Al₂O₃ (amorphous) on In₂O₃(001) (bixbyite), O atom (bonded to 2 Al at 1.93 to 1.98 Å and 2 In at 2.14 to 2.17 Å; at the interface) in a stack by PBEsol ΔSCF on HSE06 geometries (remark: atoms' shifts narrowly missed their lab check; one small model of the interface) -> core-level O 1s binding-energy shift (relative to the mean line inside the bixbyite In2O3) 0.63 eV, initial-state part of the O 1s shift (relative to the mean line inside the bixbyite In2O3) -0.01 eV, final-state (screening) part of the O 1s shift (relative to the mean line inside the bixbyite In2O3) 0.64 eV
diamond cubic elemental silicon (Fd-3m, no. 227), arsenic–platinum complex (As(Si)–Pt(Si)), charge -1, spin 1, about C3v symmetry, nucleus: Si with 4 Si at 2.36 Å, 5.93 Å from the atom with the most spin, mean of 6 alike by r2SCAN on HSE06 geometries (remark: the ground state is unsure; sensitive to the k-mesh) -> Voronoi atomic spin population ρ 0.037 electrons
titanium diboride (P6/mmm, no. 191), tungsten interstitial migration by optB86b-vdW on r2SCAN geometries (remark: not checked against measurements) -> activation energy for migration within the (001) plane 1.76 eV, upper bound on the migration barrier for three-dimensional diffusion 2.48 eV, true interstitial energy above the ground-state configuration on a host lattice site 1.05 eV, diffusion barrier between interstitial sites, excluding paths that rest on a host atom's site 0.71 eV
monolayer PtS2 on a polar monolayer of α-In2Se3, 2×2 on √3×√3 cells, rotated by 30°, the polar layer strained to fit, as the polar layer's dipole switches from away from PtS2 to toward it by optB86b-vdW (remark: not checked against measurements) -> ΔE per unit area 0.83 meV/Å², change in the electrostatic potential step ΔV (vacuum above minus vacuum below) 2.215 V, shift in mean atomic-site electrostatic potential of PtS₂ with respect to that of the polar layer 1.072 V
Ti segregated at the Σ5 (310)[001] symmetric tilt grain boundary in fcc Al, lowest-energy site, one solute atom per 1.01 nm² by DFT (r2SCAN) (remark: may depend on the cell's size) -> d_min(Ti-Al) at the Ti solute 2.73 angstrom, net Bader charge of the Ti solute 0.91 e, titanium solute atomic volume from Voronoi analysis 15.7 Å^3
gaseous AlCl2(NHEt) by PBE0-D3(BJ) -> molecular dipole 2.43 D, E_HOMO -7.31 eV, calculated HOMO-LUMO energy gap 6.42 eV, zero-point correction 227.0 kJ mol⁻¹, entropy at 298 K and standard pressure 392 J/(mol K), harmonic wavenumber of the strongest infrared band 612 cm-1
wurtzite aluminium nitride, chromium at the aluminum position (Cr(Al)), charge state +1, 2 unpaired electrons, free-carrier scattering neglected, defect concentration 1 × 10²⁰ cm⁻³ by r2SCAN + T-matrix and Boltzmann transport (remark: this method missed its lab check on dopants that give free carriers; leaves out scattering by the defect's spin or reorientation) -> mean phonon-defect scattering rate at 2 THz (mass perturbation only) 0.11 ns⁻¹, mean phonon-defect scattering rate at 3 THz (mass perturbation only) 0.63 ns⁻¹, mean phonon-defect scattering rate at 4 THz (mass perturbation only) 2.6 ns⁻¹, mean phonon-defect scattering rate at 6 THz (mass perturbation only) 35 ns⁻¹, mean phonon-defect scattering rate at 8 THz (mass perturbation only) 49 ns⁻¹, mean phonon-defect scattering rate at 12 THz (mass perturbation only) 37 ns⁻¹
hydrogenated amorphous SiCN with 39 atomic percent hydrogen (simulated as Si₃₆N₂₂C₂₈H₅₄), reaction Si-CH3 + HBr → Si-Br + CH4 of one molecule with one Si-CH3 bond, single site chosen for a low-energy product: bond length 1.87 Å, Si under attack with 2 N and 2 C neighbors, departing C with 3 H and 1 Si neighbors and angles to the bond of 110°, 111° and 113° by PBE0-D3(BJ) on r2SCAN+rVV10 geometries (remark: the same calculation in r2SCAN+rVV10 missed its lab check on reaction energies; the glass is a bond-switching model) -> ΔE_rxn (vs. free molecule + empty glass, by-product removed to the gas phase, negative = favourable) -1.39 eV